Computed values

formula & space group & functional & remark & result \\
\hline
cesium metatitanate & No. 63 & DFT-HSE06 & without LO-TO splitting & ω$_{max}$(Γ) 796 cm⁻¹ \\
GdAgTe$_2$ (gadolinium silver telluride) & No. 113 & Boltzmann equation in r2SCAN & - & off-diagonal fraction κ$_{OD}$/κ$_L$ at room temperature (BTE, r2SCAN) 15.82 %; mean phonon Γ/ω at room temperature (r2SCAN BTE) 5.96 % \\
Er$_2$AlS (erbium aluminum sulfide) & No. 63 & DFT-HSE06 & - & ΔH$_f$ -1.3 eV atom⁻¹ \\
TaBr$_4$Cl(01$\bar{1}$) & No. 2 & DFT-r2SCAN & - & ionisation energy 7.2 eV \\